{"compound": "Ba2BiTaO6", "space_group": "R-3", "system": "neutral V(Ta) defect, 40-atom cell", "method": "r2SCAN meta-GGA", "remark": "doubtful: the moment doesn't fit the electron count, so bands are partly filled on this k-mesh", "net spin moment of the cell [μB]": 0.750, "largest spin moment on one atom [μB]": 0.087}
{"compound": "Hf3ZrS8", "space_group": "C2/m", "system": "neutral V(S) defect (site 4 of 4), 24-atom cell", "method": "PBE+D3(BJ)", "remark": "doubtful: the moment doesn't fit the electron count, so bands are partly filled on this k-mesh", "net spin moment of the cell [μB]": 1.747, "largest spin moment on one atom [μB]": 0.273}
{"compound": "GaAl5AsP5", "space_group": "Pmm2", "system": "neutral P-on-Al antisite (next to 4 P), 24-atom cell", "method": "DFT (PBE)", "remark": "doubtful", "net spin moment of the cell [μB]": 0.096}
{"compound": "GdYPt2Bi2", "space_group": "R3m", "system": "Sr(Y) defect, 1 in 4", "method": "LAK", "remark": "doubtful", "net spin moment of the cell [μB]": 28.33, "largest spin moment on one atom [μB]": 6.790}